DFT results

compound  space group  system  method  remark  result
RuAs4  C2221  -  r2SCAN+D3(BJ)  -  harmonic mean of the directional hole effective masses 0.482 m_0
NaTiSe2  C2/c  -  DFT-r2SCAN  doubtful: the gap is so narrow that the bands may be inverted  harmonic mean of the directional hole effective masses 0.897 m_0
Au2HgGeS3Se  Cm  -  AM05  doubtful: the gap is so narrow that the bands may be inverted  harmonic mean of the directional hole effective masses 0.408 m_0
NaScTi2O6  R3  same cell size and shape as NaScPb2O6  TASK  doubtful  harmonic mean of the directional hole effective masses 6.792 m_0
HfSeBr2  R3m  -  vdW-DF2  -  harmonic mean of the directional hole effective masses 2.036 m_0
C6H12O6Re2S2  P-1  pressurized to 8 GPa  TASK  doubtful  harmonic mean of the directional hole effective masses 3.270 m_0
As5P  -  two-dimensional crystal, +3% in-plane biaxial strain  DFT-PBEsol  doubtful: the gap is so narrow that the bands may be inverted  harmonic mean of the directional hole effective masses 0.352 m_0
Ba5SrTi4O14  Amm2  pressurized to 1.5 GPa  r2SCAN-L  doubtful  harmonic mean of the directional hole effective masses 1.478 m_0
TiSnPtS6  R3  (0001)-plane biaxial strain: +2%, cell clamped out of plane  r2SCAN+D3(BJ)  -  harmonic mean of the directional hole effective masses 1.022 m_0; elastic strain energy 7.917 meV atom⁻¹; avg. in-plane stress (+ = tension) 3.114 GPa
W3MoO12  I4mm  (110)-plane biaxial strain: +2%, cell clamped out of plane  DFT-PBEsol  doubtful  harmonic mean of the directional hole effective masses 1.671 m_0
Ag2ZnSiS2Te2  Cm  -  DFT-r2SCAN  -  harmonic mean of the directional hole effective masses 0.733 m_0; relative energy vs. Fmm2 ordering -22.14 meV atom⁻¹
corundum-type In2O3  -  sheared by +0.75% between the [0001] and [1-100] axes  DFT-PBEsol  doubtful  harmonic mean of the directional hole effective masses 1.604 m_0